Simulation summary

Al3Zr (space group I4/mmm), Al-Zr divacancy, D023 structure / PBEsol (remark: not checked against measurements) / complex binding energy (positive if bound) for Al vacancy and Zr vacancy 0.10 eV